Computed values

crystal  case  theory  remark  infrared intensity (per cell, field normal to the surface) [km/mol]
OH-terminated amorphous SiO2 (4.1 OH nm⁻²)  band of the twist of CH2 bonded to two C (one mode per cell) at the reacting site after the step O-H* + Si(nPr)(OMe)3 → O-Si(nPr)(OMe)2* + MeOH, A_cell = 1.5 nm²  rev-vdW-DF2  not checked against measurements; one small patch, and a learned potential made the glass; the product may have lower forms  0.6
H-terminated Si(111) (apart from the reaction site)  band of the umbrella of SiH3 bonded to Si (one mode per cell) at the reacting site after the step SiH4(g) → SiH3* + H* (at two neighbouring top atoms (bare Si and bare Si)), A_cell = 1.2 nm²  GGA-PBEsol  not checked against measurements; the product may have lower forms  91